compound, space group, case, theory, remark, surface energy γ [J/m^2], lab value
Ca3Cu2O4Cl2(1 0 1) slab, No. 139, 7.6 Å thick film, r²SCAN, doubtful: it includes the strain energy of another functional's geometry, 0.99, -
ordered CdS0.5Se0.25Te0.25(0 1 0) slab, No. 8, 10.7 Å thick film, PBEsol, -, 0.28, -
2H-gold(0001) slab, -, 17.0 Å thick film, PBEsol, -, 0.95, Au (Fm-3m): mean surface energy = 1.41 J/m² (near melting point)
TiMoSi2(1 0 0) slab, No. 44, 4.6 Å thick film, LDA, doubtful: it includes the strain energy of another functional's geometry, 2.41, -
Zr3N2(0001) slab, No. 167, 10.4 Å thick film, revPBE, doubtful: it includes the strain energy of another functional's geometry, 2.25, -
PtHg2GaPb2, R-3m, "(11-20) surface, 7.1 Å film", PBE, -, 0.41, -
ordered Hf0.5Zr0.5O2(0 1 0) slab, No. 7, 5.0 Å thick film, LDA, doubtful: it includes the strain energy of another functional's geometry, 2.00, -
alpha-cristobalite silica(1 0 0) slab, No. 92, 12.7 Å thick film, PBE, -, 1.89, "SiO2 (amorphous): mean surface energy = 0.26 J/m² (296 K, total surface energy, anhydrous, heat of solution)"
Nb2W2Mo(1 0 0) slab, No. 12, 19.4 Å thick film, SevenNet-l3i5 (machine-learned potential), -, 2.62, -
PtSeTe(11-20) slab, No. 164, 3.9 Å thick film, PBE, -, 0.40, -
LaCuOSe, P4/nmm, "(100) surface, 4.1 Å film", PBE, -, 0.57, -
MnCu5(0 0 1) slab, No. 10, 6.3 Å thick film, PBE, -, 1.26, -
LuAl3, P63/mmc, "(0001) surface, 9.2 Å film", r2SCAN+rVV10, doubtful: it includes the strain energy of another functional's geometry, 1.53, -
aluminum tantalate (AlTaO4), No. 15, "(0 1 0) facet, 15.0 Å thick film", PBEsol, -, 1.85, -
In2AlPAs2, Cm, "(010) surface, 6.2 Å film", RPBE, doubtful: it includes the strain energy of another functional's geometry, 0.50, -
NiCu2Al3(10-10) slab, No. 164, 14.3 Å thick film, PET-OMat-S (machine-learned potential), -, 1.33, -
rubidium tetrachlorocadmate (Rb2CdCl4), No. 139, "(1 0 0) facet, 13.0 Å thick film", MACE-MPA-0 (machine-learned potential), -, 0.17, -
CaZnF4(0 0 1) slab, No. 88, 11.0 Å thick film, PET-MAD-S 1.6 (machine-learned potential), -, 0.62, -
alpha-molybdenum diboride(11-20) slab, -, 10.6 Å thick film, PBEsol, -, 2.52, -
rock-salt zirconium nitride(0 0 1) slab, No. 225, 6.8 Å thick film, LDA, doubtful: it includes the strain energy of another functional's geometry, 1.83, -
ordered Sc0.75Ga0.25N(1 0 0) slab, No. 139, 11.2 Å thick film, PET-OMat-S (machine-learned potential), -, 0.99, -
FeB-type titanium monoboride(0 0 1) slab, -, 4.5 Å thick film, PBEsol, -, 3.31, -
TaVN2, Imm2, "(100) surface, 5.7 Å film", MACE-MPA-0 (machine-learned potential), -, 1.88, -
RhNiAs(1 0 0) slab, No. 129, 7.1 Å thick film, PBEsol, -, 1.77, -
Cu4Al3(11-20) slab, No. 166, 6.7 Å thick film, PBEsol, -, 1.36, -
KScO2(11-20) slab, No. 166, 9.6 Å thick film, PBE, doubtful: it includes the strain energy of another functional's geometry, 0.87, -
TiMoN, I-4m2, "(100) surface, 6.4 Å film", LDA, doubtful: it includes the strain energy of another functional's geometry, 2.39, -
MnP-type nickel germanide(1 0 0) slab, -, 10.8 Å thick film, PBE, -, 1.70, -
ordered Ta0.5Nb0.5N(10-10) slab, No. 164, 5.0 Å thick film, WC, doubtful: it includes the strain energy of another functional's geometry, 2.44, -
HfNiSi2(1 0 0) slab, No. 31, 3.8 Å thick film, PET-OMat-S (machine-learned potential), -, 1.39, -
PdBiSb(1 1 0) slab, No. 2, 9.4 Å thick film, PBE, -, 0.48, -
cadmium oxide (CdO), No. 225, "(0 0 1) facet, 21.5 Å thick film", PBE, -, 0.55, "CdO (Fm-3m): mean surface energy = 0.5 J/m² (rough surface enthalpy from heat of dissolution of powder, heat of solution calorimetry)"